Formula, Symmetry, System, Functional, Threshold energy for strong absorption (10 per micrometer) [eV], R at 589 nm [%], Refractive index n (λ = 589 nm), Extinction coefficient at 589 nm, Refractive index n (λ = 193 nm), Extinction coefficient at 193 nm
Na₂LaTcN₄, C2, -, HSE06, 2.677, 23.21, 2.859, 0.000, 2.376, 1.355
Li₅ReN₄, Pmmn, "Tc(Re) center, 1 in 4", r²SCAN, 3.269, 18.36, 2.500, 0.000, 2.011, 1.159
ordered PbSnSe₀.₅Te₀.₇₅S₀.₇₅, Pm, -, HSE06, 1.127, 59.35, 5.279, 3.539, 1.203, 1.964
IrAsSe, P2₁3, -, HLE16, 1.704, 56.65, 5.928, 2.589, 1.303, 1.724
Ca₂MgV₂O₈, R-3m, -, PBEsol, 3.672, 15.96, 2.330, 0.000, 2.256, 1.172